Calculated properties

crystal; case; functional; remark; result
bare W(110) surface; "W atom (in ClOW; bonded to O and Cl, and to 3 W of the surface) of reacted WOCl4 (split into ClOW (on W) and 3 × Cl (on W)), 0.88 nm⁻² coverage"; r2SCAN+rVV10; other products may be lower; "bond length W-O 1.87 Å; bond length W-Cl 2.37 Å; shortest bond length W-W (to the surface) 2.54 Å; longest bond length W-W (to the surface) 2.97 Å; height above the adsorbate-free surface's top heavy atom 2.0 Å"
bare Co(0001) surface; "W atom (in Cl3OW; bonded to O and 3 Cl, and to 3 Co of the surface) of reacted WOCl4 (split into Cl3OW (on Co) and Cl (on Co)), 1.19 nm⁻² coverage"; r2SCAN+rVV10; other products may be lower; "bond length W-O 1.75 Å; shortest bond length W-Cl 2.30 Å; longest bond length W-Cl 2.56 Å; shortest bond length W-Co (to the surface) 2.33 Å; longest bond length W-Co (to the surface) 3.16 Å; height above the adsorbate-free surface's top heavy atom 2.1 Å"